Within CCSD(T)-corrected RPA+rSE//r²SCAN+rVV10, SiH4 adsorbed on dried amorphous SiO2, with strained, exposed Si and 1.4 free OH per nm² (coverage 0.69 per nm², intact) (remark: not checked against measurements; one small patch, and a learned potential made the glass; the surface is metastable, as it has a lower form; at best metastable, as a reacted form is lower in r2SCAN+rVV10) is found to have a ΔE_ads (negative means binding) of -0.24 eV.
Al(C₂H₅)₂Cl adsorbed on NiAl(110) exposing both Al and Ni atoms was studied in optB88-vdW//rev-vdW-DF2 (remark: the same calculation in rev-vdW-DF2 missed its lab check), where its binding energy to the surface (negative if bound) equals -1.41 eV and its formation energy ΔEf with respect to solid aluminum and gaseous CH₄, HCl and H₂ equals 0.09 eV.
trisilylamine adsorbed on Si(111), with one H on each top Si atom (coverage 0.87 per nm², intact) was studied in r²SCAN+rVV10 (remark: not checked against measurements), where its ΔE_ads (negative means binding) equals -0.32 eV.
Within RPA@PBEsol//r²SCAN+rVV10, SiCl₄ on β-Si₃N₄(0001) (6.0 Si-H/nm², 6.0 NH/nm²) (associative (non-dissociative) adsorption at 0.67 nm⁻²) (remark: not checked against measurements) is found to have a ΔE_ads (negative means binding) of -0.28 eV.
CoCp(CO)2 adsorbed on bare monoclinic HfO2(-111) (associative (non-dissociative) adsorption at 0.76 nm⁻²) was studied in RPBE-D3//r²SCAN+rVV10 (remark: not checked against measurements), where its ΔE_ads (negative means binding) equals -0.67 eV.
Within rev-vdW-DF2, SiH4 adsorbed on Ru(0001) precovered with 2.5 acac per nm² (1.59 nm² cell, acac: acetylacetonate) (remark: this method missed its lab check on clean surfaces; an adsorbed state may be short-lived; only a state on top of the layer, and a chemisorbed one may have been missed; it may split as it lands) is found to have a binding energy to the surface (negative if bound) of -0.25 eV.
atomic F adsorbed on the clean ZrN(100) surface (adsorbate surface density 0.73 × 10¹⁸ m⁻²) was studied in vdW-DF2 (remark: the same calculation in r2SCAN+rVV10 missed its lab check), where its ΔE_ads (negative means binding) equals -6.16 eV and its E(adsorbate/surface) − E(surface) − ½E(F₂) equals -5.24 eV.
Within rev-vdW-DF2, TaF₃ on N-terminated ε-TaN(101̄1) (remark: this method missed its lab check) is found to have a binding energy to the surface (negative if bound) of -4.88 eV and an E_f [reference phases: Ta(s), HF(g), H₂(g)] of -5.54 eV.
TiCl₄ on the Si-terminated TiSi₂(111) slab (Strukturbericht C54, initial Cl adatom density 10.3 per nm²) (periodic surface cell of 1.36 square nanometres) was studied in RPBE//rev-vdW-DF2 (remark: the same calculation in rev-vdW-DF2 missed its lab check on clean surfaces; the surface itself rearranges; the layer rearranges into a lower form than its reference; it may split as it lands; may include a further rebuilding of the surface), where its binding energy to the surface (negative if bound) equals 0.29 eV.
H₂S on bare TiO₂ anatase (001) (associative (non-dissociative) adsorption at 0.78 nm⁻²) was studied in rev-vdW-DF2//r²SCAN+rVV10 (remark: not checked against measurements; the real surface's reconstruction is left out; at best metastable, as a reacted form is lower in r2SCAN+rVV10; a bond of the surface opens), where its ΔE_ads (negative means binding) equals -0.76 eV.
Within rev-vdW-DF2, WF₆ adsorbed on the clean Si-Co-Si-terminated CoSi₂(111) surface (associative (non-dissociative) adsorption at 0.91 nm⁻²) (remark: not checked against measurements; at best metastable, as a reacted form is lower in r2SCAN+rVV10) is found to have a ΔE_ads (negative means binding) of -0.26 eV.
Within ωB97M-V//r²SCAN+rVV10, (2,4-dimethylpentadienyl)(ethylcyclopentadienyl)ruthenium adsorbed on hydroxylated monoclinic ZrO2(-111), with 4.5 bridging OH per nm² (associative (non-dissociative) adsorption at 0.75 nm⁻²) (remark: not checked against measurements) is found to have a ΔE_ads (negative means binding) of -1.13 eV.